Sr3AlSb3 (space group Cmce, no. 64), interstitial Sr; r2SCAN+rVV10 with HSE06 band edges (remark: further charges may be stable); E_ZPL (hole capture, initial charge +1) 0.86 eV; reorganisation energy λ for hole capture by a centre of charge +1 0.11 eV; luminescence band maximum for radiative capture of a hole by the defect with charge +1 0.75 eV; emission FWHM at room temperature for hole capture in charge state +1 0.18 eV
Ba4In2Te2Se5 (space group P4/mbm, no. 127), N atom occupying a Te lattice site; r2SCAN+rVV10 with HSE06 band edges; zero-phonon line for electron capture in charge state 0 1.50 eV; lattice relaxation energy for electron capture by the 0 charge state 0.56 eV; average vibrational quantum for electron capture by a centre of charge 0 26 meV; lower bound on the Huang–Rhys factor S for electron capture in charge state 0 21.5; classical barrier height Eb for radiationless electron capture at defect charge 0 0.40 eV; emission maximum assuming radiative electron capture by a center of charge 0 0.94 eV